(100)-oriented BaCuAlSi₂ surface in I4̄m2, 4.3 Å thick film by r2SCAN → work function 2.98 eV
BaCu2Ga5 in Immm, (010) surface, 17.7 Å film by HSE06 → work function 4.00 eV